Simulation summary

SevenNet-0 (machine-learned potential) gives neutral H_i in UPd5Al2 (space group Fmmm) (32-atom cell, from the pure elements) a formation energy of 0.0 eV.